Simulation summary

TaNiCo2Cu2 [Imm2] was studied in DFT-PBEsol, where its alloy formation enthalpy from the F-43m parent compounds TaNiCu4 and TaNiCo4 equals 46.89 meV per atom, its Hill-averaged Poisson ratio equals 0.310, its aggregate compressional wave velocity VP equals 5.569 km/s, its S-wave velocity of the polycrystalline material equals 2.921 km/s and its elastic-constant Debye temperature TD equals 427.7 K.